Calculated properties

Task: estimate the rev-vdW-DF2 result for the reaction RuF* → Ru* + F* on Ru(0001) precovered with 7.9 SiF per nm² (in-plane cell area 1.02 nm²) (remark: this method missed its lab check on clean surfaces' barriers; the layer rearranges into a lower form than its reference; the layer has a lower arrangement that the search missed; the barrier may be too high, as the path starts above the reactants' lowest state; counts from the reactant's rearranged layer; the top may be too high, as its layer is in a higher form than the reactant's; the search may have missed a lower arrangement of the layer; a lower path, on which other bonds change too, may exist).
Answer: activation energy from the adsorbed reactant 1.85 eV

Q: What does r2SCAN+rVV10//rev-vdW-DF2 give for the reaction CH2OH* → CH2* + OH* on Mo(321) (remark: the same calculation in rev-vdW-DF2 missed its lab check)?
A: The activation energy from the adsorbed reactant is 0.30 eV.